InGaPAs (space group R3m), neutral Ga vacancy (site 4 of 4), 48-atom cell, from the pure elements | vdW-DF-C09 (remark: doubtful: it includes the strain energy of another functional's geometry) | E_form: 3.32 eV
CsMnTe2 (space group P-1), neutral missing Te atom (v_Te) (8-fold site), pure-element reservoirs, 32-atom supercell | DFT-PBEsol | E_form: 1.30 eV